Calculated properties

crystal; case; theory; remark; result
O_i near the a-HfO2/a-InGaZnO4 interface; 5.9 Å into the amorphous InGaZnO4 from interface 2, bonded to 1 In + 1 O + 1 Zn at charge 0, bonded to 1 Ga + 1 In + 1 Zn at charge -2; HISS; "one site in one model; a metastable level in HSE06; the glass itself may hold the carrier; its depth differs with its charge; the same calculation in HSE06 missed its lab check"; E(0/-1) − E_V, with E_V of amorphous InGaZnO4 3.13 eV
nitrogen on the oxygen site with added fluorine near the interface of a-SiO2 on a-InGaZnO4; 1.3 Å into the amorphous InGaZnO4 from interface 1; HSE06; "one site in one model; one charge is only metastable; the glass itself may hold the carrier; includes a wider rearrangement of the stack; an unsure charge correction; its depth differs with its charge; this method missed its lab check"; E(+1/0) − E_V, with E_V of amorphous InGaZnO4 3.02 eV
carbon on the oxygen site with added hydrogen near the interface of a-Al2O3 on a-InGaZnO4; 3.5 Å into the amorphous InGaZnO4 from interface 2; HISS; "one site in one model; a metastable level in HSE06; includes a wider rearrangement of the stack; an unsure charge correction; the same calculation in HSE06 missed its lab check"; E(+4/+3) − E_V, with E_V of amorphous InGaZnO4 1.72 eV